Simulation summary

HSE06 hybrid DFT run on LaRhGe₂ in Cmcm, neutral V(Rh), 32-atom cell, from the pure elements (remark: doubtful: it includes the strain energy of another functional's geometry) finished: defect formation enthalpy ΔH_f = 2.40 eV
SevenNet-l3i5 (machine-learned potential) run on TlCdZrF₇ in Cmcm, neutral Tl(Zr), 40-atom cell, from the pure elements finished: defect formation enthalpy ΔH_f = 10.10 eV
r2SCAN meta-GGA run on RbMnO₂ in P-1, neutral V(O) (site 6 of 6), 24-atom cell, from the pure elements (remark: not the ground state; doubtful: the run may have ended in a false, metastable or unconverged electronic or spin state) finished: defect formation enthalpy ΔH_f = 4.42 eV
rVV10 run on SnPt3Se8 in P2/m, neutral Se-on-Pt antisite (site 3 of 3), 24-atom cell, from the pure elements finished: defect formation enthalpy ΔH_f = 1.56 eV
MACE-MPA-0 (machine-learned potential) run on ScAuOSe in P2₁, neutral V(O) (site 1 of 2), 32-atom cell, from the pure elements finished: defect formation enthalpy ΔH_f = 4.94 eV
r2SCAN meta-GGA run on CaOCl, neutral V(O) in a sheet, 24-atom cell, from the pure elements finished: defect formation enthalpy ΔH_f = 0.83 eV
MS1 run on Pd₇In₃ in C2/m, neutral Pd(In) (next to 12 Pd), 30-atom cell, Pd-rich (remark: doubtful: it includes the strain energy of another functional's geometry) finished: defect formation enthalpy ΔH_f = 0.23 eV
BEEF-vdW run on La₂Pt₃GaSi₄ in P-4m2, neutral V(Si) (site 1 of 3), 30-atom cell, from the pure elements (remark: doubtful: it includes the strain energy of another functional's geometry) finished: defect formation enthalpy ΔH_f = 1.45 eV
r2SCAN meta-GGA run on SrGe₂As₂, neutral V(Ge) in a sheet, 35-atom cell, from the pure elements finished: defect formation enthalpy ΔH_f = 1.17 eV
HSE06 hybrid DFT run on ZnHfN₂ in I-42d, neutral Zn(Hf), 32-atom cell, from the pure elements (remark: doubtful: it includes the strain energy of another functional's geometry) finished: defect formation enthalpy ΔH_f = 7.85 eV
GGA-PBEsol run on Zr₂VPt in P4/mmm, neutral Vac(Pt), 32-atom cell, from the pure elements (remark: doubtful: the cells may be in different spin or electronic states, so their differences needn't come from the stated change) finished: defect formation enthalpy ΔH_f = 2.77 eV
DFT-LDA run on Mg₃Y₃CuZnAl in P-6, neutral V(Y), 27-atom cell, from the pure elements (remark: doubtful: it includes the strain energy of another functional's geometry) finished: defect formation enthalpy ΔH_f = 2.80 eV